formula, symmetry, method, result
Ba2GeO4, No. 33, r²SCAN, 5p-projected electron count per Ba site in the occupied bands 5.9; DOS-weighted average of E − E_VBM over occupied Ba 5p states -10.32 eV; 4s-projected electron count per Ge site in the occupied bands 0.5; DOS-weighted average of E − E_VBM over occupied Ge 4s states -5.66 eV; 4p-projected electron count per Ge site in the occupied bands 1.0; DOS-weighted average of E − E_VBM over occupied Ge 4p states -2.92 eV
LiCo(CO3)2·4H2O, No. 9, r²SCAN+U+rVV10, 2p-projected electron count per O site in the occupied bands 4.8; DOS-weighted average of E − E_VBM over occupied O 2p states -3.47 eV
Bi2PdMg2, No. 72, r²SCAN, 4d-projected electron count per Pd site in the occupied bands 9.5; DOS-weighted average of E − EF over occupied Pd 4d states -3.38 eV; 6s-projected electron count per Bi site in the occupied bands 1.9; DOS-weighted average of E − EF over occupied Bi 6s states -10.97 eV; 6p-projected electron count per Bi site in the occupied bands 4.0; DOS-weighted average of E − EF over occupied Bi 6p states -2.56 eV
ScYSbTe, No. 160, r²SCAN+rVV10, 5p-projected electron count per Sb site in the occupied bands 3.9; DOS-weighted average of E − EF over occupied Sb 5p states -2.83 eV; 5s-projected electron count per Te site in the occupied bands 1.7; DOS-weighted average of E − EF over occupied Te 5s states -12.18 eV; 5p-projected electron count per Te site in the occupied bands 4.6; DOS-weighted average of E − EF over occupied Te 5p states -3.83 eV